monoclinic hafnia [P2₁/c], Rh at an interstitial site (Rhᵢ), charge 0, spin 1/2, about C1 symmetry, nucleus: O with 3 Hf at 2.09 to 2.23 Å and 1 Rh at 2.11 Å, 2.11 Å from the atom with the most spin | r2SCAN on HSE06 geometries (remark: this charge is never the stable one) | quadrupolar coupling constant χ of oxygen-17 -2.82 MHz | ∫(ρ↑ − ρ↓) dV over the atom's Voronoi cell 0.060 electrons